When a pair made of Si-site Ge and Si-site Ge in α-quartz SiO2 (charge -1, spin 1/2, about C1 symmetry, nucleus: O with 1 Si at 1.59 Å and 1 Ge at 1.79 Å, 1.79 Å from the atom with the most spin) is calculated with r²SCAN on HSE06 geometries (remark: this charge is never the stable one; in a test radical the isotropic part was over 25% off the all-electron value), the ¹⁷O A_iso is -32.7 MHz and the anisotropic ¹⁷O hyperfine coupling constant b (A∥ = a + 2b) is -4.17 MHz.
We ran DD-PBE0 on HSE06 geometries on Hf-site W in m-HfO2 (charge +1, spin 1/2, about C1 symmetry, nucleus: O with 1 W at 2.08 Å and 3 Hf at 2.19 to 2.31 Å, 2.08 Å from the atom with the most spin, mean of 2 alike) and found that its ¹⁷O A_iso is 0.24 MHz, its anisotropic ¹⁷O hyperfine coupling constant b (A∥ = a + 2b) is -5.75 MHz, its quadrupolar coupling constant χ of oxygen-17 is -2.76 MHz and its atomic spin population (Voronoi partitioning) is 0.039 electrons.